First-principles data

formula; space group; method; remark; result
CsBaUO4; I4mm; HSE06 hybrid DFT; -; largest sphere-integrated U moment magnitude 0.84 μB
V2O3F3; P1; HSE06 hybrid DFT; -; "largest sphere-integrated V moment magnitude 0.73 μB; largest sphere-integrated O moment magnitude 0.12 μB"
Cu11Mn13O32; C2/m; HSE06 hybrid DFT; -; "largest sphere-integrated Mn moment magnitude 3.38 μB; largest sphere-integrated Cu moment magnitude 0.74 μB; largest sphere-integrated O moment magnitude 0.13 μB"
Tm5V2O12; C2/m; HSE06 hybrid DFT; 4f moments left out; largest sphere-integrated V moment magnitude 0.41 μB
FeAl2O4; Imma; HSE06 hybrid DFT; -; largest sphere-integrated Fe moment magnitude 3.42 μB
ZnCoF5; P-1; HSE06 hybrid DFT; -; "largest sphere-integrated Co moment magnitude 3.17 μB; largest sphere-integrated F moment magnitude 0.14 μB"
Ra2CeTaO6; C2/m; HSE06 hybrid DFT; -; largest sphere-integrated Ce moment magnitude 0.93 μB
MgNi4O8; R-3m; HSE06 hybrid DFT; -; largest sphere-integrated Ni moment magnitude 1.72 μB
Y2PtSi2; C2/m; HSE06 hybrid DFT; -; largest sphere-integrated Y moment magnitude 0.13 μB
MoO(PO4); Cc; HSE06 hybrid DFT; -; largest sphere-integrated Mo moment magnitude 0.42 μB
Na3V(BO3)(PO4); P21/m; HSE06 hybrid DFT; -; largest sphere-integrated V moment magnitude 1.52 μB
BaNb10SiO19; P63; HSE06 hybrid DFT; -; largest sphere-integrated Nb moment magnitude 0.27 μB